glassy InGaZnO4, Zn atom (with a share of the trapped electrons; neighbours O at 2.05, 2.16, 2.17 and 2.24 Å; nearest metal Ga at 2.58 Å; 1.93 Å from the defect) at an O vacancy (charge 0; the missing O was bonded to 2 Ga and 1 Zn; nearest metals Ga at 1.3 Å, Zn at 1.9 Å, Ga at 2.5 Å, Ga at 3.1 Å and Zn at 3.4 Å) by LAK on r2SCAN geometries (remark: such values missed their lab check; a learned potential made the glass) => quadrupole coupling C_Q of ⁶⁷Zn -14.9 MHz, field-gradient asymmetry η 0.74